Computed values

At the hybrid DFT (HSE06) level, a neutral zinc vacancy in CaZnSbH [P3m1] (simulation box of 36 atoms) shows a computed widest band gap in the vicinity of the Fermi level of 1.403 eV and a computed electronic gap between occupied and empty levels of 0.000 eV.
According to hybrid DFT (HSE06), germanium at the aluminum position in intermetallic Co<sub>4</sub>PtNiAl<sub>2</sub> [C2/m] (site fraction 1/8) has a density of states within about 0.4 eV of the Fermi energy of 0.247 states/eV per atom, a degree of spin polarisation around E<sub>F</sub> of 3.61 %, a total magnetic moment per cell of 31.5 Bohr magnetons and a largest single-site spin moment (m<sub>max</sub>) of 2.090 Bohr magnetons.